We ran RPBE on rescaled rev-vdW-DF2 geometries on Nb in place of one Si atom 1.5 Å below the Si-terminated IrSi(011) surface (axes b < a < c) (remark: the same calculation in rev-vdW-DF2 missed its lab check on pure metals; a whole plane shifted sideways, so it may depend on the slab's size) and found that its substitution energy (Nb taken from solid Nb, Si returned to solid Si) is 1.17 eV.

We ran r2SCAN+rVV10 on rescaled rev-vdW-DF2 geometries on the Ti_Ru defect 2.3 Å below the Ru(10-11) surface (remark: the same calculation in rev-vdW-DF2 missed its lab check on pure metals) and found that its substitution energy (Ti taken from solid Ti, Ru returned to solid Ru) is -1.45 eV and its segregation energy (from the like site 4.4 Å deep, negative if this site is favored) is -0.29 eV.

When one zinc atom incorporated on the titanium sublattice of Ti5Si3 at 1.1 Å below the Si/Ti-terminated (0001) face (Zn does not stay on-site when relaxed) is calculated with RPBE on rescaled rev-vdW-DF2 geometries (remark: the same calculation in rev-vdW-DF2 missed its lab check on pure metals), the substitution energy (Zn taken from solid Zn, Ti returned to solid Ti) is 1.64 eV and the segregation energy (from the like site 3.8 Å deep, negative if this site is favored) is 0.06 eV.

When the Ag_Ti defect 4.5 Å below the Ti(0001) surface is calculated with r2SCAN+rVV10 on rescaled rev-vdW-DF2 geometries (remark: the same calculation in rev-vdW-DF2 missed its lab check on pure metals; magnetic, but relaxed without spin), the substitution energy (Ag taken from solid Ag, Ti returned to solid Ti) is 0.27 eV.

When the Sc-terminated ScSi(010) slab with Ga substituted at one Sc site 4.8 Å below the surface (b > a > c) is calculated with rev-vdW-DF2 (remark: this method missed its lab check on pure metals; run without spin, though it may be magnetic), the substitution energy (Ga taken from gaseous GaH3 minus 3/2 H2, Sc returned to solid Sc) is 1.36 eV.

When As in place of one Ta atom 3.3 Å below the N-terminated ε-TaN(10-11) surface is calculated with BEEF-vdW on rescaled rev-vdW-DF2 geometries (remark: the same calculation in rev-vdW-DF2 missed its lab check on pure metals), the substitution energy (As taken from gaseous AsH3 minus 3/2 H2, Ta returned to solid Ta) is 3.62 eV.

When substitutional Mg replacing one Si atom at a depth of 0.6 Å beneath the Si-terminated hexagonal MoSi2(10-11) surface is calculated with r2SCAN+rVV10 on rescaled rev-vdW-DF2 geometries (remark: the same calculation in rev-vdW-DF2 missed its lab check on pure metals), the substitution energy (Mg taken from solid Mg, Si returned to solid Si) is -0.02 eV and the segregation energy (from the like site 4.5 Å deep, negative if this site is favored) is -1.38 eV.